Computed values

formula & symmetry & case & theory & remark & result \\
\hline
RaMn2O3 & C2/m & neutral interstitial fluorine atom, 36-atom simulation cell & r2SCAN & - & net μ_spin per cell 1 μB; highest spin magnetic moment among all atomic sites 4.186 μB \\
InAlPSb & R3m & magnesium on the indium site (next to 4 Sb), on 1 of 8 sublattice sites & LDA & doubtful & net μ_spin per cell 0.000 μB; highest spin magnetic moment among all atomic sites 0.000 μB \\
kesterite Cu2ZnGeS4 & I-4 & phosphorus on the zinc site, on 1 of 5 sublattice sites & Hartree-Fock & - & net μ_spin per cell 1 μB; highest spin magnetic moment among all atomic sites 0.438 μB \\
zinc-blende GaP & F-43m & Cu substituting for Ga, 1 in 27 & r2SCAN+rVV10 & doubtful: the moment doesn't fit the electron count, so bands are partly filled on this k-mesh & net μ_spin per cell 1.25 μB; highest spin magnetic moment among all atomic sites 0.230 μB \\
Ni2ZrSnO6 & R3 & neutral vacant tin site, 40-atom simulation cell & PBEsol & not the ground state & net μ_spin per cell 12 μB; highest spin magnetic moment among all atomic sites 1.477 μB \\
BaAl4Se7 & Pc & neutral vacant aluminum site (site 1 of 4), 24-atom simulation cell & vdW-DF-C09 & - & net μ_spin per cell 1 μB; highest spin magnetic moment among all atomic sites 0.509 μB \\
tetragonal SrTiO3 & - & silicon on the oxygen site (4-fold site), on 1 of 24 sublattice sites & SOGGA & - & net μ_spin per cell 1.999 μB; highest spin magnetic moment among all atomic sites 0.441 μB \\
Sc3MnAl3Si2 & P31m & Sb substituting for Si, 1 in 6 & HSE06 & not the ground state; doubtful & net μ_spin per cell 7.964 μB \\